Calculated properties

formula	symmetry	case	functional	frequency below which heat is carried (50%) [cm-1]	frequency below which heat is carried (90%) [cm-1]
RbZrS2F	P2_1/m	at a temperature of 300 K	r2SCAN+rVV10	49	226
Gd2TiO5	P2_1/c	at a temperature of 600 K	r2SCAN meta-GGA	41	223
ErCrTeO6	P-31c	at a temperature of 600 K	r2SCAN+U	70	251
SrAl2As2	R-3m	at a temperature of 300 K	r2SCAN+rVV10	80	139
Mn3Al10	P63/mmc	at 600 K	r2SCAN meta-GGA	88	200
ordered PtSe0.25S0.75	P-4m2	at a temperature of 300 K	r2SCAN meta-GGA	57	121
zinc-blende Ge0.5Si0.5	-	at a temperature of 600 K	r2SCAN meta-GGA	76	133
Sr3Ge2O7	I4/mmm	at 300 K	r2SCAN meta-GGA	77	300
ordered Mg0.5Cd0.5Se	P3m1	at a temperature of 300 K	r2SCAN+rVV10	38	87
Ca3YAs3	P2_13	at a temperature of 300 K	r2SCAN meta-GGA	53	169
SrMn2As2	I4/mmm	at a temperature of 600 K	r2SCAN meta-GGA	56	186
BaBiRuO6	P312	at a temperature of 300 K	r2SCAN meta-GGA	51	138
BaYInO4	P2_1/c	at a temperature of 600 K	r2SCAN meta-GGA	42	158
SiSe (silicon monoselenide)	Cmc2_1	at a temperature of 600 K	r2SCAN+rVV10	78	258
Bi2Se3 (dibismuth triselenide)	P2_1/m	at a temperature of 300 K	r2SCAN+rVV10	20	74
NiV2O6 (nickel(II) metavanadate)	C2/m	at a temperature of 600 K	r2SCAN+U	100	719
Al2WO6	P42/mnm	at 300 K	r2SCAN meta-GGA	81	289
half-Heusler ZrIrAs	-	at a temperature of 600 K	r2SCAN meta-GGA	66	150
BaCaMgBi2	Cmc2_1	at a temperature of 600 K	r2SCAN+rVV10	34	78
BaPdMoO6	P312	at a temperature of 300 K	r2SCAN meta-GGA	54	234
ZnSiP	C2/m	at a temperature of 600 K	r2SCAN meta-GGA	123	266
BaRhRuO6	P312	at a temperature of 300 K	r2SCAN meta-GGA	66	266
C14 TaCo2	-	at a temperature of 600 K	r2SCAN meta-GGA	65	219
Rb2Te5	C2/m	at 300 K	r2SCAN+rVV10	28	87
Ba3InSe4Br	I4/mcm	at a temperature of 300 K	r2SCAN+rVV10	37	121
SrAl2Te2Se2	Cccm	at 300 K	r2SCAN+rVV10	39	315
monoclinic dimagnesium nickel tetrahydride	-	at a temperature of 300 K	r2SCAN meta-GGA	70	181
Ba2TeSe5	Cm	at 300 K	r2SCAN+rVV10	30	68
BaGd2ZnO5	Pnma	at a temperature of 600 K	r2SCAN meta-GGA	48	202
LaInO3 (lanthanum indium oxide)	P6_3cm	at a temperature of 600 K	r2SCAN meta-GGA	46	115
brannerite-type MgV2O6	C2/m	at 600 K	r2SCAN meta-GGA	135	743
FeTi2O5 (ferrous dititanate)	C2/c	at a temperature of 300 K	r2SCAN+U	82	253